Simulation summary

r²SCAN predicts that GaAl4N2As3 (R3m, rhombohedral) (+1.5% biaxial strain parallel to (0001), zero out-of-plane strain) has a calculated energy band gap of 0.00 eV.

HSE06 predicts that FeCo2Ni5 (P2/m, monoclinic) has a calculated energy band gap of 0.00 eV.

mBEEF predicts that NaInAs2O7 (C2) has an E_form of -1.72 eV atom⁻¹.

r²SCAN gives Ta2Nb3VAsP5 (Cm, monoclinic) a N(E) within ~0.4 eV of EF of 0.265 states/eV per atom and a ΔH_mix relative to Ta2Nb4AsP5 (Cm) and Ta2V4AsP5 (Cm) of 15.49 meV atom⁻¹.